We ran r2SCAN+rVV10 shifted to the HSE06 gap on C<sub>28</sub>H<sub>26</sub>Si<sub>2</sub> (P-1) and found that its n(589 nm) at 27° from c is 0.00, its index of refraction at 589 nm along a principal axis tilted 51° from a is 1.54 and its n (λ = 589 nm, E at 43° to b) is 2.16.
We ran r2SCAN shifted to the HSE06 gap on BaCa<sub>2</sub>O<sub>3</sub> (P-3m1) and found that its RI at 589 nm (polarization ⊥ c) is 1.92 and its refractive index along the c axis at 589 nm is 1.93.
When C4H10Cl2N10Zn (C2/c) is calculated with r2SCAN+rVV10 shifted to the HSE06 gap, the n (E ∥ b, λ = 589 nm) is 1.64, the n(589 nm) at 20° from c is 1.68 and the index of refraction at 589 nm along a principal axis tilted 53° from a is 1.81.
When Ba2La2Cu2Ti2O11 (P4/mmm) is calculated with r2SCAN shifted to the HSE06 gap, the RI at 589 nm (polarization ⊥ c) is 2.47 and the refractive index along the c axis at 589 nm is 2.17.
When ordered Ba<sub>0.5</sub>Ca<sub>0.5</sub>S (P4/nmm) is calculated with r2SCAN+rVV10 shifted to the HSE06 gap, the RI at 589 nm (polarization ⊥ c) is 2.21 and the refractive index along the c axis at 589 nm is 2.23.
When Ba<sub>2</sub>Cu<sub>2</sub>O<sub>7</sub>PrTl (P4/mmm) is calculated with r2SCAN shifted to the HSE06 gap, the RI at 589 nm (polarization ⊥ c) is 2.74 and the refractive index along the c axis at 589 nm is 2.35.
We ran r2SCAN shifted to the HSE06 gap on Ba<sub>2</sub>BrH<sub>2</sub>IO<sub>2</sub> (P3m1) and found that its RI at 589 nm (polarization ⊥ c) is 1.79 and its refractive index along the c axis at 589 nm is 1.82.
When CsKSSe (P3m1) is calculated with r2SCAN+rVV10 shifted to the HSE06 gap, the RI at 589 nm (polarization ⊥ c) is 1.82 and the refractive index along the c axis at 589 nm is 2.10.
When CuF<sub>6</sub>KSc (C2) is calculated with r2SCAN shifted to the HSE06 gap, the n(589 nm) at 36° from c is 1.37, the index of refraction at 589 nm along a principal axis tilted 38° from a is 1.42 and the n (E ∥ b, λ = 589 nm) is 1.42.
We ran r2SCAN shifted to the HSE06 gap on BrLi<sub>5</sub>O<sub>6</sub> (C2/m) and found that its index of refraction at 589 nm along a principal axis tilted 5° from a is 1.87, its n (E ∥ b, λ = 589 nm) is 1.88 and its refractive index (589 nm, nearly ⊥ ab plane) is 1.89.
When 4H-tin diselenide (P6<sub>3</sub>mc) is calculated with r2SCAN+rVV10 shifted to the HSE06 gap, the RI at 589 nm (polarization ⊥ c) is 3.56 and the refractive index along the c axis at 589 nm is 4.06. Measurements on SnSe2 (P-3m1) find a refractive index of 3.26 (in the basal plane) and a refractive index of 2.88 (along c).
When calcium tellurite (CaTeO<sub>3</sub>) (P2<sub>1</sub>/c) is calculated with r2SCAN shifted to the HSE06 gap, the n(589 nm) nearly ⊥ bc is 1.84, the n(589 nm) at 7° from c is 1.90 and the n (E ∥ b, λ = 589 nm) is 1.93.
When C12H16O5 (P-1) is calculated with r2SCAN+rVV10 shifted to the HSE06 gap, the n (λ = 589 nm, E at 49° to b) is 1.55, the index of refraction at 589 nm along a principal axis tilted 27° from a is 1.74 and the n(589 nm) at 31° from c is 1.77.
We ran r2SCAN shifted to the HSE06 gap on HfMg<sub>3</sub>N<sub>6</sub>Ti<sub>2</sub> (C2/m) and found that its index of refraction at 589 nm for light polarized perpendicular to the ab-plane is 2.87, its n (E ∥ b, λ = 589 nm) is 3.34 and its refractive index along the a axis at 589 nm is 3.34.
When In1 Mn1 Se3 Y1 (P2$_1$/m) is calculated with r2SCAN+rVV10 shifted to the HSE06 gap, the refractive index (589 nm, nearly ⊥ ab plane) is 3.00, the n (E ∥ b, λ = 589 nm) is 3.06 and the index of refraction at 589 nm along a principal axis tilted 5° from a is 3.08.
When Na<sub>3</sub>Pr<sub>2</sub>Se<sub>6</sub>Tm (C2/m) is calculated with r2SCAN+rVV10 shifted to the HSE06 gap, the index of refraction at 589 nm for light polarized perpendicular to the ab-plane is 2.43, the n (E ∥ b, λ = 589 nm) is 2.62 and the refractive index along the a axis at 589 nm is 2.62.
When Li2Ba2Pb7(P4O13)2(P2O7)2 (P-1) is calculated with r2SCAN shifted to the HSE06 gap, the n(589 nm) at 37° from c is 1.80, the n (λ = 589 nm, E at 38° to b) is 1.81 and the index of refraction at 589 nm along a principal axis tilted 49° from a is 1.82.
We ran r2SCAN+rVV10 shifted to the HSE06 gap on AlCdGaS<sub>3</sub>Te (P1) and found that its n(589 nm) at 26° from c is 2.52, its index of refraction at 589 nm along a principal axis tilted 13° from a is 2.53 and its n (λ = 589 nm, E at 24° to b) is 2.58.
When CuLi<sub>2</sub>S<sub>4</sub>Si (Pmn2<sub>1</sub>) is calculated with r2SCAN shifted to the HSE06 gap, the refractive index along the a axis at 589 nm is 1.28, the n (E ∥ b, λ = 589 nm) is 1.78 and the refractive index along the c axis at 589 nm is 1.65.
When GaGe<sub>2</sub>NdO<sub>7</sub> (P2<sub>1</sub>/c) is calculated with r2SCAN shifted to the HSE06 gap, the index of refraction at 589 nm along a principal axis tilted 42° from a is 1.83, the n(589 nm) at 14° from c is 1.85 and the n (E ∥ b, λ = 589 nm) is 1.89.
We ran r2SCAN shifted to the HSE06 gap on NaAgGeF6 (P-31c) and found that its RI at 589 nm (polarization ⊥ c) is 1.46 and its refractive index along the c axis at 589 nm is 1.45.
When C<sub>10</sub>H<sub>10</sub>Cl<sub>2</sub>N<sub>2</sub>O<sub>4</sub> (P2<sub>1</sub>/c) is calculated with r2SCAN+rVV10 shifted to the HSE06 gap, the index of refraction at 589 nm along a principal axis tilted 15° from a is 1.74, the n (E ∥ b, λ = 589 nm) is 1.82 and the n(589 nm) at 38° from c is 1.96.
We ran r2SCAN+rVV10 shifted to the HSE06 gap on MeCN (C<sub>2</sub>H<sub>3</sub>N) (Cmc2<sub>1</sub>) and found that its refractive index along the a axis at 589 nm is 1.49, its n (E ∥ b, λ = 589 nm) is 1.70 and its refractive index along the c axis at 589 nm is 1.65.
When Na2TlTaO4 (I-42m) is calculated with r2SCAN shifted to the HSE06 gap, the RI at 589 nm (polarization ⊥ c) is 1.96 and the refractive index along the c axis at 589 nm is 1.95.
We ran r2SCAN+rVV10 shifted to the HSE06 gap on Rb<sub>2</sub>S<sub>3</sub>TeY<sub>2</sub> (P3m1) and found that its RI at 589 nm (polarization ⊥ c) is 2.52 and its refractive index along the c axis at 589 nm is 2.32.
When C<sub>22</sub>H<sub>40</sub>N<sub>14</sub>S<sub>4</sub> (P-1) is calculated with r2SCAN+rVV10 shifted to the HSE06 gap, the index of refraction at 589 nm along a principal axis tilted 24° from a is 1.71, the n (λ = 589 nm, E at 29° to b) is 1.80 and the refractive index (589 nm, nearly ⊥ ab plane) is 1.85.
When Fr2Np2O7 (C2/m) is calculated with r2SCAN shifted to the HSE06 gap, the n (E ∥ b, λ = 589 nm) is 1.89, the index of refraction at 589 nm for light polarized perpendicular to the ab-plane is 1.99 and the refractive index along the a axis at 589 nm is 2.04.
When Br<sub>6</sub>GeV<sub>2</sub> (C2/m) is calculated with r2SCAN+U+rVV10 shifted to the HSE06 gap, the index of refraction at 589 nm along a principal axis tilted 36° from a is 2.17, the n (E ∥ b, λ = 589 nm) is 2.26 and the n(589 nm) at 50° from c is 2.27.
We ran r2SCAN+rVV10 shifted to the HSE06 gap on Hf<sub>2</sub>Se<sub>6</sub>Ti (C2/m) and found that its n(589 nm) at 33° from c is 3.37, its index of refraction at 589 nm along a principal axis tilted 49° from a is 4.62 and its n (E ∥ b, λ = 589 nm) is 4.98.
We ran r2SCAN shifted to the HSE06 gap on K<sub>6</sub>Mg<sub>2</sub>O<sub>5</sub> (C2/m) and found that its n (E ∥ b, λ = 589 nm) is 1.67, its index of refraction at 589 nm along a principal axis tilted 41° from a is 1.67 and its n(589 nm) at 46° from c is 1.73.
When C8H7Br2NO (P21/c) is calculated with r2SCAN+rVV10 shifted to the HSE06 gap, the index of refraction at 589 nm along a principal axis tilted 41° from a is 1.61, the n (E ∥ b, λ = 589 nm) is 2.11 and the n(589 nm) at 43° from c is 2.15.
When RbLiCeCl6 (P-31c) is calculated with r2SCAN+rVV10 shifted to the HSE06 gap, the RI at 589 nm (polarization ⊥ c) is 1.80 and the refractive index along the c axis at 589 nm is 1.76.